Calculated properties

1. AlB2N2P (100) surface in Imm2, orthorhombic, 5.1 Å film: GGA-PBEsol mean distance to the nearest neighbour 1.553 Å, distance between the film's outermost nuclei 7.186 Å, shortest distance between two atoms 1.328 Å
2. L12 FePd3 (111) surface, 4.4 Å film: GGA-PBEsol mean distance to the nearest neighbour 2.559 Å, distance between the film's outermost nuclei 2.240 Å, shortest distance between two atoms 2.559 Å
3. NbSSe in P-3m1, trigonal, ultrathin sheet, 1 layer: PBE+D3(BJ) mean distance to the nearest neighbour 2.512 Å, height between the outermost atoms 3.244 Å, lattice constant a 3.373 Å
4. Co-Pd compound CoPd in P63/mmc, hexagonal, (10-10) facet, 6.9 Å film: GGA-PBEsol mean distance to the nearest neighbour 2.505 Å, distance between the film's outermost nuclei 5.962 Å, shortest distance between two atoms 2.452 Å
5. calcium aluminum silicide CaAlSi, thin film exposing the (11-20) face, about 10 Å thick (on the ordered crystal's own axes), with Ba for the outermost Ca: GGA-PBE mean distance to the nearest neighbour 2.692 Å, height between the outermost atoms 9.539 Å, distance from a replaced site to the nearest atom of the rest of the film 3.209 Å
6. Au in Im-3m, (001) surface, 5.0 Å film: GGA-PBE mean distance to the nearest neighbour 2.840 Å, distance between the film's outermost nuclei 3.197 Å, shortest distance between two atoms 2.840 Å
7. magnesium cadmium zinc telluride MgCdZn2Te4 in Cm, monoclinic, (010) facet, 8.8 Å film: GGA-PBEsol mean distance to the nearest neighbour 2.639 Å, distance between the film's outermost nuclei 7.277 Å, shortest distance between two atoms 2.577 Å
8. zirconium titanium nitride ZrTiN2 in P4/mmm, tetragonal, (110) facet, 8.9 Å film: GGA-PBE mean distance to the nearest neighbour 2.130 Å, distance between the film's outermost nuclei 6.834 Å, shortest distance between two atoms 2.011 Å
9. Pt-Ga compound Pt2Ga3 in P-3m1, trigonal, (0001) facet, 10.4 Å film: GGA-PBEsol mean distance to the nearest neighbour 2.568 Å, distance between the film's outermost nuclei 8.809 Å, shortest distance between two atoms 2.521 Å
10. manganese arsenide Mn2As, thin film exposing the (100) face, about 7 Å thick, with Fe for the outermost Mn: GGA-PBEsol mean distance to the nearest neighbour 2.409 Å, height between the outermost atoms 5.656 Å, distance from a replaced site to the nearest atom of the rest of the film 2.374 Å
11. NaYS2 in R-3m, (11-20) surface, 9.8 Å film: r²SCAN mean distance to the nearest neighbour 2.697 Å, distance between the film's outermost nuclei 7.991 Å, shortest distance between two atoms 2.614 Å
12. WPSb in Cmc21, (010) surface, 18.1 Å film: GGA-PBEsol mean distance to the nearest neighbour 2.470 Å, distance between the film's outermost nuclei 17.52 Å, shortest distance between two atoms 2.361 Å
13. scandium vanadium boride ScVB2 in P21/m, monoclinic, (010) facet, 7.6 Å film: GGA-PBEsol mean distance to the nearest neighbour 2.000 Å, distance between the film's outermost nuclei 6.733 Å, shortest distance between two atoms 1.689 Å
14. indium gallium aluminum antimonide InGaAlSb3 in P3m1, trigonal, (11-20) facet, 6.6 Å film: GGA-PBEsol mean distance to the nearest neighbour 2.684 Å, distance between the film's outermost nuclei 5.237 Å, shortest distance between two atoms 2.637 Å
15. yttrium lutetium chloride YLuCl6 in C2, monoclinic, ultrathin sheet, 4 layers: PBE+D3(BJ) mean distance to the nearest neighbour 2.601 Å, height between the outermost atoms 20.88 Å, mean spacing of the layers 5.970 Å
16. cesium palladium iodide Cs2PdI6 in I4/mmm, tetragonal, (100) facet, 8.9 Å film: r²SCAN mean distance to the nearest neighbour 2.971 Å, distance between the film's outermost nuclei 8.158 Å, shortest distance between two atoms 2.653 Å